When Mg2PbSiAs4 (space group I-4, no. 82) is calculated with HSE06, the min. optical phonon freq. at Γ (imag. as negative) is 64.37 cm⁻¹.

We ran r2SCAN on V3Mo5 (space group P4/mmm) (-0.5% biaxial strain in the (001) plane) and found that its min. optical phonon freq. at Γ (imag. as negative) is 69.16 cm⁻¹.

When AuBiOSe (space group Cmme, no. 67) (in the unit cell of AuBiOS) is calculated with MACE-MPA-0 (machine-learned potential), the min. optical phonon freq. at Γ (imag. as negative) is 22.90 cm⁻¹.

When ordered Sc0.5In0.5N (space group Pmmn, no. 59) is calculated with PET-OMAD-S (machine-learned potential), the min. optical phonon freq. at Γ (imag. as negative) is 115.4 cm⁻¹, the direction-averaged lattice contribution to the thermal conductivity at 300 K is 10.31 W/m-K and the mean κ_lat of the monoisotopic crystal at T = 300 K is 10.32 W/m-K.

When TaCu2Al (space group Fm-3m) is calculated with r2SCAN, the min. optical phonon freq. at Γ (imag. as negative) is 149.2 cm⁻¹, the electron-phonon coupling constant λ is 0.438 and the electron mean free path (EMFP) at 300 K is 5.706 nm.

When BaAuGa3 (space group I4mm, no. 107) is calculated with PET-MAD-S 1.6 (machine-learned potential), the min. optical phonon freq. at Γ (imag. as negative) is 64.98 cm⁻¹.

We ran MACE-MPA-0 (machine-learned potential) on CaCrMnP2 (space group I-4m2) (remark: doubtful: it relaxed to a cell whose proportions differ from the given one's by over 8%) and found that its min. optical phonon freq. at Γ (imag. as negative) is 137.0 cm⁻¹.

We ran EAM (force field) on PtPd3 (space group R-3m, no. 166) and found that its min. optical phonon freq. at Γ (imag. as negative) is 58.52 cm⁻¹.

When ordered Cd0.25Hg0.75Te (space group R3m, no. 160) (pressurized to 1 GPa) is calculated with PET-MAD-S 1.6 (machine-learned potential), the min. optical phonon freq. at Γ (imag. as negative) is 11.76 cm⁻¹.

When Mg3Ge2ZnO6 (space group Pm, no. 6) (in the unit cell of Mg3Sn2ZnO6) is calculated with r²SCAN+rVV10, the min. optical phonon freq. at Γ (imag. as negative) is -240.5 cm⁻¹.

When Zr2RuSi2 (space group Immm) (+1% uniaxial strain along [001]) is calculated with PBEsol, the min. optical phonon freq. at Γ (imag. as negative) is 144.9 cm⁻¹.

We ran LDA on Ti2SnAsTe2 (space group P-4m2, no. 115) and found that its min. optical phonon freq. at Γ (imag. as negative) is 77.33 cm⁻¹.